When KPtO2 (P2/m) (species: H2O) is calculated with r²SCAN+rVV10, the exothermicity of the H2O uptake reaction is 1.24 eV per molecule and the gravimetric H2O uptake in the first step is 8.1 %.
When double perovskite LiBa2OsO6 (species: H2O, start: crystal) is calculated with r²SCAN, the exothermicity of the H2O uptake reaction is 0.64 eV per molecule and the gravimetric H2O uptake in the first step is 0.0 %.
When Rb4CuO2I2 (Fmmm) (species: H2O) is calculated with r²SCAN+rVV10, the exothermicity of the H2O uptake reaction is 2.24 eV per molecule and the gravimetric H2O uptake in the first step is 1.2 %.
We ran r²SCAN+D4 on SbSeOF7 (P1) (species: H2O) and found that its exothermicity of the H2O uptake reaction is 1.09 eV per molecule and its gravimetric H2O uptake in the first step is 7.7 %.
When PSOF7 (P1) (species: H2O) is calculated with r²SCAN+D4, the exothermicity of the H2O uptake reaction is 1.06 eV per molecule and the gravimetric H2O uptake in the first step is 4.2 %.
We ran r²SCAN on K4RhO4 (I4/m) (species: H2O) and found that its exothermicity of the H2O uptake reaction is 1.93 eV per molecule and its gravimetric H2O uptake in the first step is 7.4 %.